Within r2SCAN ΔSCF on r2SCAN+rVV10 geometries, a surface Pt atom (bonded to 9 Pt, and to C of the adsorbate; 0.2 Å above the adsorbate-free surface's top heavy atom; one of 2 alike) beside reacted GaMe3 (split into CH3Ga (on Pt) and 2 × CH3 (on Pt)) on clean Pt(111) surface (coverage 0.94 × 10¹⁴ cm⁻²) (remark: its lab check passed, but had no case like this; other products may be lower) is found to have a BE(Pt 4f7/2) relative to the Fermi edge with single-line experimental calibration of 71.53 eV, a Pt 4f7/2 chemical shift referenced to the substrate's own Pt 4f7/2 line of 0.46 eV, an initial-state Pt 4f7/2 chemical shift referenced to the substrate signal of 0.00 eV and a final-state relaxation term in BE(Pt 4f7/2) − BE(substrate Pt 4f7/2) of 0.46 eV.